| crystal | space group | system | theory | remark | result |
|---|---|---|---|---|---|
| zinc-blende GaP | F-43m | S on P's site next to Zn on Ga's site, charge 0, atom: P with 1 Zn at 2.33 Å and 3 Ga at 2.33 to 2.35 Å, 2.3 Å from the defect | HSE06 ΔSCF on r²SCAN geometries | such values missed their lab check, which had only other elements; one k-point can split like atoms by about 0.3 eV | core-level P 2p binding-energy shift (relative to the perfect crystal) -0.32 eV |
| wurtzite AlN | P63mc | P on N's site, charge +4, atom: P with 2 N at 1.76 to 1.88 Å and 4 Al at 2.16 to 2.57 Å, part of the defect | PBEsol ΔSCF on r²SCAN geometries | such values missed their lab check, which had only other elements; metastable, as the same atoms form a lower defect; an unsure alignment | core-level P 2p binding-energy shift (relative to P on Al's site at charge +2) -1.71 eV |